DFT results

1. a-InGaZnO$_4$ (cooling rate 270 K/ps), O atom (bonded to 2 In, 1 Ga and 1 Zn; 3.77 Å from the defect) at an O vacancy (charge +2; the missing O was bonded to 1 In, 1 Ga and 1 Zn; nearest metals Ga at 1.7 Å, Zn at 2.4 Å, In at 2.9 Å, Zn at 3.1 Å and In at 3.6 Å): LAK on r2SCAN geometries (remark: such values missed their lab check; a learned potential made the glass; the structure isn't a minimum in HSE06) C_Q(¹⁷O) 1.97 MHz